* monoclinic zinc tungstate(001) slab, 10.0 Å film: DFT-PBE computed smallest direct gap 3.533 eV
* CaIn2Si2 (space group P4mm), substitutional Mg on the In site (Mg(In)), 25% Mg: WC (remark: doubtful) density of states within about 0.4 eV of the Fermi level 0.298 states/eV per atom
* La3ScGe3 (space group P-6m2): DFT-r2SCAN lowest optical phonon at the zone centre (negative if imaginary) 68.57 cm⁻¹
* ordered Mg0.5Zn0.5O(100) slab (space group Pmmn), 4.6 Å film: DFT-PBE work function 4.57 eV